Simulation summary

Ge3SeS2 (space group P21/m, No. 11) by r2SCAN+rVV10 => formation energy -0.2 eV per atom
intermetallic Fe3Rh (space group Pm-3n, No. 223) by DFT-r2SCAN => formation energy -0.1 eV per atom
yttrium tantalum ruthenium germanide YTaRu4Ge2 (space group P4/mmm, No. 123) by DFT-r2SCAN => formation energy -0.5 eV per atom
Lu5Zr2TiN8 (space group R-3m) by DFT-r2SCAN => formation energy -2.0 eV per atom
calcium hafnium oxide Ca2Hf3O8 (space group C2/m, No. 12) by PBE0 => formation energy -3.5 eV per atom
MnSiP5 (space group C2/m, No. 12) by DFT-r2SCAN => formation energy -0.3 eV per atom
Ba2ZrTeO6 (space group Fm-3m, No. 225) by DFT-r2SCAN => formation energy -2.7 eV per atom
GaAl(H2S)BrCl5·H2O (space group P1) by DFT-r2SCAN => formation energy -1.2 eV per atom
indium monosulfide (space group P-3m1, No. 164) by r2SCAN+rVV10 => formation energy -0.7 eV per atom [experiment: InS (Pnnm): formation enthalpy = -138.1 kJ/mol (298.15 K)]
Sc2GeO5 (space group C2/c, No. 15) by DFT-r2SCAN => formation energy -3.1 eV per atom
ZrSnN2 (space group R3m) by DFT-HSE06 => formation energy -0.6 eV per atom
AgGeTaO5 (space group C2/c) by DFT-r2SCAN => formation energy -2.1 eV per atom
Mg3HgPo4 (space group P-43m, No. 215) by r2SCAN+rVV10 => formation energy -0.5 eV per atom
(NO2)B2F7 (space group C2/c) by r2SCAN+rVV10 => formation energy -2.3 eV per atom
calcium tin oxide Ca2Sn3O8 (space group C2/m, No. 12) by DFT-r2SCAN => formation energy -2.3 eV per atom
tantalum niobium oxide TaNbO5 (space group Cc, No. 9) by DFT-r2SCAN => formation energy -3.0 eV per atom
cesium tin telluride Cs2SnTe3 (space group C2/m, No. 12) by DFT-HSE06 => formation energy -0.8 eV per atom
NaHgCdInTe4 (space group I-4) by DFT-r2SCAN => formation energy -0.5 eV per atom
Cs4Cu2Cd5S8 (space group Pban) by DFT-r2SCAN => formation energy -1.0 eV per atom
Lu6TeO12 (space group R-3) by DFT-HSE06 => formation energy -3.2 eV per atom
YSiH (space group Cmcm, No. 63) by vdW-DF-cx => formation energy -0.8 eV per atom
Al2GeAs (space group P-4m2) by DFT-r2SCAN => formation energy -0.2 eV per atom
tetragonal triiron boride (space group I-4, No. 82) by DFT-r2SCAN => formation energy -0.1 eV per atom
In8AsO8 (space group Fm-3m, No. 225) by DFT-PBEsol => formation energy -1.1 eV per atom